Simulation summary

product complex of the gas-phase ligand exchange MoOCl4 + Al(N(CH3)2)3 → MoO(N(CH3)2)Cl3 + Al(N(CH3)2)2Cl, singlet spin state
functional: r2SCAN-D4//ωB97X-D3(BJ)
remark: not checked against measurements
H(298 K) − ΣH(free reactants, 298 K): -104.1 kJ mol⁻¹